First-principles data

ThSe2 (P21/m) by HSE06 → theoretical band gap 0.9 eV
Pd9In2Sn intermetallic (No. 123) by r2SCAN → density 11.30 g/cm³, E_hull (compound itself excluded from the hull) 22 meV/atom, cohesion energy 4.23 eV/atom, electronic density of states at the Fermi level N(EF) 0.67 per eV per atom
ZrSn intermetallic (No. 216) by HSE06 → theoretical minimum direct band gap 0.64 eV, density 4.90 g/cm³
lithium indium sulfide LiInS2 (No. 26) by G0W0@r²SCAN (with r²SCAN's spin-orbit coupling added) → theoretical direct QP gap (G₀W₀+SOC) 3.62 eV, theoretical difference between the direct and fundamental band gaps (G0W0+SOC) 0.00 eV
BaPd3Tl2 (P6mm) by r2SCAN → electron-phonon resistivity at 300 K along the direction of highest conductivity 5.62 micro-ohm cm, electrical resistivity anisotropy ratio (max/min) 6.55, phonon-limited resistivity at 77 K from the Ziman formula (r2SCAN) 2.87 micro-ohm cm, temperature coefficient of the phonon-limited resistivity at 300 K in r2SCAN 0.34 % per K, r2SCAN Drude scattering time τ at 300 K 17.8 fs, intraband plasma energy at the r2SCAN level 4.62 eV
CuSH (No. 160) by r²SCAN+rVV10 → maximum eigenvalue of the hole effective-mass tensor 24.02 m_e, energy separation between the highest and second-highest valence bands at the VBM k-point 0.08 eV, minimum direct CB1–CB2 splitting near the CBM 4.17 eV, minimum VB1–VB2 splitting over states near the VBM 0.00 eV, energy of the lowest opposite-spin conduction state above the conduction band minimum 0.00 eV, magnitude of the exchange splitting of the valence band edge 0.00 eV
O3-NaTiO2 by r2SCAN → net transport spin polarization along the majority-spin direction 0.0 %, lowest Drude plasma frequency in any crystal direction 0.04 eV, intraband plasma frequency maximised over crystal directions 2.87 eV, ρλ figure of merit 26.3 10⁻¹⁶ Ω m², product of bulk resistivity and mean free path along the most favourable axis 17.5 10⁻¹⁶ Ω m², √⟨v_F²⟩ 2.75 10⁵ m/s
niobium cobalt boride Nb5Co3B10 (No. 12) by a learned potential, Reuss's bound at 300 K, on a structure that the potential relaxed and DFT didn't → Reuss bulk modulus at 300 K from a machine-learning interatomic potential 278.2 GPa
GaSbO4 (No. 13) by a calculation of effective masses (r²SCAN on HSE06's structure, without spin-orbit coupling) → minimum eigenvalue of the hole effective-mass tensor 1.76 m_e, maximum eigenvalue of the hole effective-mass tensor 12.14 m_e, energy separation between the highest and second-highest valence bands at the VBM k-point 0.40 eV, smallest splitting between the lowest and next conduction bands near the conduction band minimum 3.73 eV, minimum VB1–VB2 splitting over states near the VBM 0.10 eV
TiBH (Cmcm) by r2SCAN → magnetic moment 0.0 μB/atom
cesium bismuth copper bromide Cs2BiCuBr6 (No. 225) by r2SCAN → enthalpy of formation -1.3 eV/atom
barium protactinium nickel phosphide BaPaNi2P2 (No. 164) by r2SCAN → magnetic moment 0.0 μB/atom
KHBr2 (No. 140) by r²SCAN+rVV10 → cell volume per atom 27 Å³ per atom
thorium uranium boride ThUB24 (No. 123) by r2SCAN → density 5.67 g/cm³, E_hull (compound itself excluded from the hull) 19 meV/atom, cohesion energy 6.42 eV/atom, electronic density of states at the Fermi level N(EF) 0.16 per eV per atom
Sr3Ta2O8 (Pm) by HSE06 → theoretical minimum direct band gap 4.97 eV
hafnium sulfide HfS (No. 225) by r2SCAN → density 10.25 g/cm³, E_hull (compound itself excluded from the hull) 445 meV/atom, cohesion energy 5.90 eV/atom, electronic density of states at the Fermi level N(EF) 0.58 per eV per atom